Computed values

| Crystal | Symmetry | Case | Theory | Remark | E_strained − E_unstrained [meV per atom] | Mean biaxial stress (tension positive) [GPa] |
|---|---|---|---|---|---|---|
| Fe4TiSi3 | P4/mmm | (001) biaxial strain, ε_∥ = +2%, ε_⊥ = 0 | MACE-MPA-0 (machine-learned potential) | - | 15.20 | 10.46 |
| Al4N2AsSb | Pmm2 | -2% (100) biaxial strain | PET-OMAD-S (machine-learned potential) | doubtful: it relaxed to a cell whose proportions differ from the given one's by over 8% | 3.704 | -1.784 |